D022 Al<sub>3</sub>Nb (space group #139) by DFT (PBE) -> resistivity times mean free path, ρλ (along c) 59.30 10⁻¹⁶ Ω m²
Al<sub>3</sub>RhRu<sub>2</sub> (space group #164) by DFT (PBE) -> resistivity times mean free path, ρλ (along c) 10.03 10⁻¹⁶ Ω m²
Ta2NbCN2 (space group P3m1) by DFT (PBEsol) -> resistivity times mean free path, ρλ (along c) 85.89 10⁻¹⁶ Ω m²
HfN<sub>3</sub>Nb<sub>2</sub> (space group #139) by DFT (PBE) -> resistivity times mean free path, ρλ (along c) 37.68 10⁻¹⁶ Ω m²
Ge<sub>3</sub>Ni<sub>2</sub> (space group #164) by DFT (PBEsol) -> resistivity times mean free path, ρλ (along c) 8.378 10⁻¹⁶ Ω m²
Ag<sub>2</sub>Ni (space group #139) by DFT (PBEsol) -> resistivity times mean free path, ρλ (along c) 11.06 10⁻¹⁶ Ω m²
NbW<sub>4</sub> (space group #166) by DFT (PBEsol) -> resistivity times mean free path, ρλ (along c) 8.394 10⁻¹⁶ Ω m²
hcp Ag (space group P63/mmc) by DFT (PBEsol) -> resistivity times mean free path, ρλ (along c) 8.925 10⁻¹⁶ Ω m²
B<sub>2</sub>GeLuNi<sub>2</sub> (space group #139) by DFT (PBEsol) -> resistivity times mean free path, ρλ (along c) 11.04 10⁻¹⁶ Ω m²
Al<sub>2</sub>Cu<sub>2</sub>Pt (space group #160) by DFT (PBEsol) -> resistivity times mean free path, ρλ (along c) 15.63 10⁻¹⁶ Ω m²
Ni<sub>2</sub>P<sub>2</sub>Y (space group #139), on the lattice of YNi2Si2 by DFT (PBEsol) -> resistivity times mean free path, ρλ (along c) 12.27 10⁻¹⁶ Ω m²
C<sub>3</sub>NbTaW (space group #107) by DFT (PBE) -> resistivity times mean free path, ρλ (along c) 10.91 10⁻¹⁶ Ω m²